* HfZrO4 (Pc), Al on Hf's site next to F on O's site, polar orthorhombic phase, Hf and Zr in alternate (001) planes, charge -2, on the O site with 2 Hf at 2.04 to 2.13 Å and 1 Zr at 2.17 Å, atom: Al with 5 O at 1.89 to 2.00 Å and 1 F at 1.92 Å, part of the defect: DFT (r2SCAN) Bader charge of Al (ground state) 2.53 e
* RhAl (CsCl prototype), Σ3 (112)[1-10] symmetric tilt grain boundary, Ag on Rh site, area per solute atom of 0.87 nm²: DFT (r2SCAN) (remark: not checked against measurements) segregation energy from a substitutional site in bulk RhAl (negative if bound) (most stable site) -1.00 eV
* reaction Hf(NH3)Cp2Cl* → Hf(NH3)Cp2* + Cl* on Hf/N-terminated HfN(100): rev-vdW-DF2 (remark: this method puts whole depositions too far uphill) reaction energy (each species adsorbed separately) -1.04 eV
* α-cristobalite SiO2(101) with 4.9 single silanols per nm², band of the antisymmetric Mo-Cl stretch of Cl bonded to Mo (one mode per cell) at the reacting site before the step O-MoCl4* + SiH4 → O-MoHCl3* + SiH3Cl (earlier: MoCl5 binds at O-H and loses Cl as HCl), 1.6 nm² cell: rev-vdW-DF2 (remark: such values missed their lab check in r2SCAN+rVV10) harmonic wavenumber 421 cm-1
* gallium(III) nitride, O–Mn complex (ON–MnGa), charge 0, spin 5/2, about Cs symmetry, nucleus: Ga with 4 N at 1.90 to 1.96 Å, 3.19 Å from the atom with the most spin, mean of 2 alike: PBEsol on HSE06 geometries quadrupole coupling eQVzz/h of ⁶⁹Ga -10.3 MHz, net spin on the atom (in its Voronoi cell) 0.015 electrons
* Si2CN4 (Aea2), Re on C's site: r2SCAN with HSE06 band edges (remark: spin-orbit coupling matters here, and is left out; less sure for a partly filled d or f shell; an unsure finite-size correction; the carriers may be the host's own; a charge may not be stable; the host's gap may be too narrow) transition level above valence band (+3/+2) 0.40 eV, transition level below conduction band (+3/+2) 5.37 eV, transition level above valence band (-2/-3) 4.78 eV, transition level below conduction band (-2/-3) 1.00 eV
* Mn at the Σ7 [-111] symmetric tilt boundary with a (321) boundary plane in bcc Mo, area per solute atom of 0.93 nm²: DFT (r2SCAN) (remark: only its sign was checked against measurements) Rice-Wang change in the work of separation per solute atom (negative if embrittling) (solute at its most stable site on either fracture surface) -0.34 eV, change in the work of separation per area (solute at its most stable site on either fracture surface) -0.06 J/m²
* titanium silicocarbide (P6_3/mmc, No. 194), Sn_i diffusion: DFT (r2SCAN) Bader charge of Sn (in the lowest state) -0.72 e, magnetic moment of Sn (in the lowest state) 0 μB, relaxation volume (in the lowest state) 16.9 Å³, shortest Sn-Ti distance (in the lowest state) 2.76 Å, shortest Sn-Si distance (in the lowest state) 3.05 Å